Compound & Space group & Theory & Shear modulus (VRH average) [GPa] & Young's modulus (Voigt–Reuss–Hill average) [GPa] & Maximum zone-centre phonon frequency ω_max of the modelled cell [cm⁻¹] & Mixing enthalpy with respect to P-4m2 HfFeIr2Co2Ga2 and P-4m2 HfFeIr2Ni2Ga2 [meV/atom] & Poisson's ratio (Hill) & Isotropic aggregate V_P [km s⁻¹] \\
\hline
orthorhombic Hf2Fe2Ir4Co3NiGa4 & No. 42 & MACE-MPA-0 (machine-learned potential) & 61.59 & 167.8 & 233.3 & 3.031 & 0.363 & 4.694 \\